{"formula": "the gas-phase ion-pair formation e⁻ + TiOF2 → TiOF⁺ + F⁻ + e⁻", "xc": "PBE0-D3(BJ)//ωB97X-D3(BJ)", "remark": "not checked against measurements", "reaction threshold energy from thermochemistry at 0 K [eV]": 10.86}
{"formula": "the gas-phase ion-pair formation e⁻ + SbHBr → SbBr⁺ + H⁻ + e⁻", "xc": "ωB97M-V//ωB97X-D3(BJ)", "remark": "not checked against measurements", "reaction threshold energy from thermochemistry at 0 K [eV]": 9.96}
{"formula": "the gas-phase dissociative ionization e⁻ + AlMe2(NEtMe) → AlMe(NEtMe)⁺ + CH3 + 2 e⁻", "xc": "PBE0-D3(BJ)//ωB97X-D3(BJ)", "remark": "not checked against measurements", "reaction threshold energy from thermochemistry at 0 K [eV]": 9.33}
{"formula": "electron-impact cracking of SiHClI₂ gas to SiHI₂⁺ + Cl + 2e⁻", "xc": "B2GP-PLYP-D3(BJ)//ωB97X-D3(BJ)", "remark": "not checked against measurements", "reaction threshold energy from thermochemistry at 0 K [eV]": 11.71}
{"formula": "the gas-phase dissociative electron attachment e⁻ + PtOF2 → PtOF⁻ + F", "xc": "B2GP-PLYP-D3(BJ)//ωB97X-D3(BJ)", "remark": "not checked against measurements", "reaction threshold energy from thermochemistry at 0 K [eV]": -1.17}
{"formula": "gas-phase ion-pair formation e⁻ + SnMe3(NC4H8) → SnMe3⁻ + NC4H8⁺ (rearranged) + e⁻", "case": "ligand: pyrrolidino", "xc": "B2GP-PLYP-D3(BJ)//ωB97X-D3(BJ)", "remark": "not checked against measurements", "reaction threshold energy from thermochemistry at 0 K [eV]": 6.37}
{"formula": "the gas-phase dissociative ionization e⁻ + BiMe → Bi⁺ + CH3 + 2 e⁻", "xc": "ωB97M-V//ωB97X-D3(BJ)", "remark": "not checked against measurements; an atom's spin-orbit lowering may be too small", "reaction threshold energy from thermochemistry at 0 K [eV]": 9.04}
{"formula": "gas-phase dissociative ionization e⁻ + GeHMe2 → GeMe2⁺ + H + 2 e⁻", "xc": "r²SCAN-D4//ωB97X-D3(BJ)", "remark": "not checked against measurements", "reaction threshold energy from thermochemistry at 0 K [eV]": 10.15}
{"formula": "gas-phase ion-pair formation e⁻ + Zn(SiMe3)2 → Zn(SiMe3)⁺ + SiMe3⁻ + e⁻", "xc": "PBE0-D3(BJ)//ωB97X-D3(BJ)", "remark": "not checked against measurements", "reaction threshold energy from thermochemistry at 0 K [eV]": 7.80}
{"formula": "reaction Al(GeH₃)Cl₂(g) + e⁻ → Al(GeH₃)Cl⁻(g) + Cl(g)", "xc": "CCSD(T)//ωB97X-D3(BJ)", "remark": "not checked against measurements", "reaction threshold energy from thermochemistry at 0 K [eV]": 2.95}
{"formula": "gas-phase ion-pair formation e⁻ + Ni(EtCp)2 → Ni(EtCp)⁺ + EtCp⁻ + e⁻", "xc": "B2GP-PLYP-D3(BJ)//ωB97X-D3(BJ)", "remark": "not checked against measurements; a ground state's spin is unsure", "reaction threshold energy from thermochemistry at 0 K [eV]": 8.54}
{"formula": "the gas-phase dissociative ionization e⁻ + TiF4(py) → TiF4 + pyridine⁺ + 2 e⁻", "case": "py: pyridine", "xc": "PBE0-D3(BJ)//ωB97X-D3(BJ)", "remark": "not checked against measurements", "reaction threshold energy from thermochemistry at 0 K [eV]": 9.76}
{"formula": "gas-phase ion-pair formation e⁻ + SiPh → Si⁺ + Ph⁻ + e⁻", "xc": "B2GP-PLYP-D3(BJ)//ωB97X-D3(BJ)", "remark": "not checked against measurements", "reaction threshold energy from thermochemistry at 0 K [eV]": 10.54}
{"formula": "the gas-phase dissociative ionization e⁻ + ZnF(NH2) → ZnF⁺ + NH2 + 2 e⁻", "xc": "ωB97M-V//ωB97X-D3(BJ)", "remark": "not checked against measurements", "reaction threshold energy from thermochemistry at 0 K [eV]": 12.91}
{"formula": "gas-phase dissociative electron attachment e⁻ + tBuNHNH2 → CH3C(CH2)(CH3)NHNH2⁻ + H", "case": "parent molecule: tert-butylhydrazine", "xc": "B2GP-PLYP-D3(BJ)//ωB97X-D3(BJ)", "remark": "not checked against measurements", "reaction threshold energy from thermochemistry at 0 K [eV]": 3.70}
{"formula": "gas-phase dissociative electron attachment e⁻ + HfCp2Br → HfCpBr + Cp⁻", "xc": "B2GP-PLYP-D3(BJ)//ωB97X-D3(BJ)", "remark": "not checked against measurements; a ground state's spin is unsure", "reaction threshold energy from thermochemistry at 0 K [eV]": 2.96}
{"formula": "gas-phase dissociative electron attachment e⁻ + ZnMeI → ZnI + CH3⁻", "xc": "B2GP-PLYP-D3(BJ)//ωB97X-D3(BJ)", "remark": "not checked against measurements", "reaction threshold energy from thermochemistry at 0 K [eV]": 3.03}
{"formula": "gas-phase dissociative electron attachment e⁻ + SiHMe3 → SiMe3⁻ + H", "xc": "PBE0-D3(BJ)//ωB97X-D3(BJ)", "remark": "not checked against measurements", "reaction threshold energy from thermochemistry at 0 K [eV]": 3.08}
{"formula": "gas-phase dissociative electron attachment e⁻ + CF2=CFCH=CH2 → C2F3⁻ + C2H3", "case": "parent molecule: 1,1,2-trifluoro-1,3-butadiene", "xc": "r²SCAN-D4//ωB97X-D3(BJ)", "remark": "not checked against measurements", "reaction threshold energy from thermochemistry at 0 K [eV]": 2.96}
{"formula": "gas-phase electron-impact dissociative ionization CH₂I + e⁻ → I⁺ + CH₂ + 2e⁻", "xc": "r²SCAN-D4//ωB97X-D3(BJ)", "remark": "not checked against measurements", "reaction threshold energy from thermochemistry at 0 K [eV]": 13.15}
{"formula": "dissociative electron capture by gaseous HCOOH to give O₂CH + H⁻", "case": "parent molecule: formic acid", "xc": "ωB97M-V//ωB97X-D3(BJ)", "remark": "not checked against measurements", "reaction threshold energy from thermochemistry at 0 K [eV]": 3.99}
{"formula": "dissociative ionization of gaseous AsH₂(SH) to AsH₂⁺ + SH + 2e⁻ by electron impact", "xc": "CCSD(T)//ωB97X-D3(BJ)", "remark": "not checked against measurements", "reaction threshold energy from thermochemistry at 0 K [eV]": 11.85}
{"formula": "gas-phase ion-pair formation e⁻ + Zr(NCO)(OMe)3 → Zr(OMe)3⁺ + NCO⁻ + e⁻", "xc": "r²SCAN-D4//ωB97X-D3(BJ)", "remark": "not checked against measurements", "reaction threshold energy from thermochemistry at 0 K [eV]": 7.62}
{"formula": "gas-phase ion-pair formation e⁻ + 4-NCC6H4NH2 → C6H6N⁺ (SMILES Nc1cc[c]cc1) + CN⁻ + e⁻", "case": "parent molecule: 4-aminobenzonitrile", "xc": "B2GP-PLYP-D3(BJ)//ωB97X-D3(BJ)", "remark": "not checked against measurements", "reaction threshold energy from thermochemistry at 0 K [eV]": 9.79}